We ran RS-DDH on Ni substituting for Zr in monoclinic ZrO2 (P21/c) (1 in 8) and found that its calculated gap between filled and empty levels is 2.741 eV.
We ran vdW-DF on Ir on the Zn site (Ir$_\text{Zn}$) in sphalerite (zinc sulphide) (1/16 substitution) and found that its calculated gap between filled and empty levels is 0.654 eV.
We ran rev-vdW-DF2 on Cr on the Ga site (Cr$_\text{Ga}$) in hexagonal gallium(II) sulfide (1/16 substitution) and found that its calculated gap between filled and empty levels is 0.000 eV.
We ran r2SCANh on Cr substituting for Ag in Ag2ZnSnS4 (I-42m) (25% Cr) (remark: doubtful: the moment doesn't fit the electron count, so bands are partly filled on this k-mesh) and found that its calculated gap between filled and empty levels is 0.000 eV, its net spin moment of the cell is 4.75 μB and its largest spin moment on one atom is 4.050 μB.
When a neutral interstitial Li atom (Li$_\text{i}$) in rhombohedral MnB$_2$TiO$_6$ (R-3) (40-atom host supercell) is calculated with HSE06 (remark: doubtful: the run may have ended in a false, metastable or unconverged electronic or spin state), the calculated gap between filled and empty levels is 0.089 eV.
When Cl on the O site (Cl$_\text{O}$) (2-fold site) in glaserite-type K$_3$YV$_2$O$_8$ (4.17% Cl doping) is calculated with HSE06, the calculated gap between filled and empty levels is 2.923 eV, the net spin moment of the cell is 1 μB and the largest spin moment on one atom is 0.911 μB.
When a neutral Cs-on-K antisite (Cs$_\text{K}$) (next to 3 Bi, 3 Cs and 3 Rb) in trigonal intermetallic CsRb$_3$K$_2$Bi$_2$ (P3m1) (32-atom host supercell) is calculated with GW (G0W0@r2SCAN), the calculated gap between filled and empty levels is 0.195 eV.
When monoclinic germanium carbide (P2/m) is calculated with PBEsol+D3(BJ), the calculated gap between filled and empty levels is 0.000 eV.
When a neutral interstitial H atom (H$_\text{i}$) in trigonal TlCdSbBr$_6$ (P312) (27-atom host supercell) is calculated with LDA, the calculated gap between filled and empty levels is 0.433 eV.
We ran GGA-PBEsol on P on the Bi site (P$_\text{Bi}$) in monoclinic BaLaNiBiO$_6$ (Cm) (1/4 substitution) (remark: doubtful: the moment doesn't fit the electron count, so bands are partly filled on this k-mesh) and found that its calculated gap between filled and empty levels is 0.000 eV.
When Te on the Bi site (Te$_\text{Bi}$) in wurtzite indium bismuthide (1/18 substitution) is calculated with vdW-DF-cx, the calculated gap between filled and empty levels is 0.000 eV.
When S substituting for P in In4PAs3 (Pm) (1 in 4) is calculated with MS-B86bl, the calculated gap between filled and empty levels is 0.000 eV.
We ran LDA on P on the S site (P$_\text{S}$) (site 1 of 3) in trigonal HfPt$_2$S$_3$Se$_3$ (P3m1) (1/12 substitution) (remark: doubtful: the moment doesn't fit the electron count, so bands are partly filled on this k-mesh) and found that its calculated gap between filled and empty levels is 0.000 eV.
We ran HSE06 on Si on the Ga site (Si$_\text{Ga}$) in orthorhombic scandium gallium aluminum nitride ScGaAl$_2$N$_4$ (Cmmm) (1/4 substitution) and found that its calculated gap between filled and empty levels is 0.000 eV.
When Ge substituting for N in La4N2Se3 (C2/c) (12.5% Ge) is calculated with DD-RSH-CAM, the calculated gap between filled and empty levels is 1.160 eV, the net spin moment of the cell is 1 μB and the largest spin moment on one atom is 0.356 μB.
When Re on the Mg site (Re$_\text{Mg}$) in cubic magnesium germanide (1/16 substitution) is calculated with r²SCAN (remark: doubtful: the moment doesn't fit the electron count, so bands are partly filled on this k-mesh), the calculated gap between filled and empty levels is 0.000 eV.
We ran HSE06+D3(BJ) on Ir substituting for S (site 2 of 3) in TiS3 (P21/m) (1 in 24) and found that its calculated gap between filled and empty levels is 0.901 eV, its net spin moment of the cell is 1 μB and its largest spin moment on one atom is 0.831 μB.
We ran GGA-PBEsol on a neutral Ge-on-Sn antisite (Ge$_\text{Sn}$) in monoclinic SnGe$_3$SeTe$_3$ (Cm) (48-atom host supercell) and found that its calculated gap between filled and empty levels is 0.174 eV.
When C on the S site (C$_\text{S}$) (3-fold site) in chalcostibite copper antimony disulfide (Pnma) (6.25% C doping) is calculated with GGA-PBEsol, the calculated gap between filled and empty levels is 0.000 eV.
When a neutral missing Cr atom (v$_\text{Cr}$) in tetragonal barium calcium chromium oxide Ba$_2$CaCr$_2$O$_6$ (I4/mmm) (44-atom host supercell) is calculated with HISS, the calculated gap between filled and empty levels is 1.704 eV, the net spin moment of the cell is 18 μB and the largest spin moment on one atom is 2.526 μB.
We ran LDA on S on the P site (S$_\text{P}$) (site 2 of 2) in monoclinic In$_8$N$_3$P$_2$As$_3$ (Pm) (1/4 substitution) and found that its calculated gap between filled and empty levels is 0.000 eV.
When a neutral Ga-on-Sb antisite (Ga$_\text{Sb}$) (next to 4 Ga) in trigonal GaAlAsSb (P3m1) (36-atom host supercell) is calculated with LDA, the calculated gap between filled and empty levels is 0.000 eV.
When ScCo (Pm-3m) is calculated with r2SCAN+rVV10 (remark: doubtful: the moment doesn't fit the electron count, so bands are partly filled on this k-mesh), the calculated gap between filled and empty levels is 0.000 eV.
When Cr substituting for Ga in hexagonal InGaO3 (P63/mmc) (1 in 6) is calculated with r²SCAN (remark: doubtful: the run may have ended in a false, metastable or unconverged electronic or spin state), the calculated gap between filled and empty levels is 0.000 eV.
We ran r²SCAN on SnBiSe (P3m1) and found that its calculated gap between filled and empty levels is 0.185 eV.
When neutral interstitial C (C$_\text{i}$) in orthorhombic Si$_{15}$C (Cmm2) (32-atom host supercell) is calculated with GFN1-xTB (tight binding), the calculated gap between filled and empty levels is 0.095 eV.
We ran r²SCAN on a neutral missing As atom (v$_\text{As}$) in rhombohedral B$_4$P$_2$AsSb (R3m) (72-atom host supercell) and found that its calculated gap between filled and empty levels is 0.000 eV.
When Sb on the Se site (Sb$_\text{Se}$) (site 4 of 7) in trigonal Ga$_5$Al$_3$TeSe$_7$ (P3m1) (14.3% Sb doping) is calculated with rVV10, the calculated gap between filled and empty levels is 0.000 eV.
When monoclinic CdIn$_5$Ga$_2$As$_6$Sb$_2$ (Cm) (pair arrangement: intermediate) is calculated with HSE06, the calculated gap between filled and empty levels is 0.000 eV.
When Hf on the Ag site (Hf$_\text{Ag}$) in cubic silver tetracyanoborate (P-43m) (1/4 substitution) is calculated with HSE03 (remark: doubtful: the run may have ended in a false, metastable or unconverged electronic or spin state), the calculated gap between filled and empty levels is 0.229 eV.
We ran DSH on a neutral Al vacancy (site 2 of 4) in ScAl2N3 (P3m1) (48-atom cell) and found that its calculated gap between filled and empty levels is 2.229 eV, its net spin moment of the cell is 3 μB and its largest spin moment on one atom is 0.686 μB.
We ran GFN1-xTB (tight binding) on a neutral missing Ge atom (v$_\text{Ge}$) (site 4 of 5) in monoclinic Ge$_5$Si$_{11}$ (Cm) (32-atom host supercell) and found that its calculated gap between filled and empty levels is 0.000 eV.